DFT results

## wurtzite-stannite Cu2ZnGeS4 (space group Pmn2_1), Bi_S (site 1 of 3), 1 in 16
r²SCAN+D3(BJ) results
net μ_spin per cell: 1 μ_B
largest single-site spin moment (m_max): 0.207 μ_B

## Ba5Ta4O15 (space group P-3m1), Sc substituting for Ta (3-fold site), 1 in 4
SCAN results
net μ_spin per cell: 2 μ_B
largest single-site spin moment (m_max): 0.560 μ_B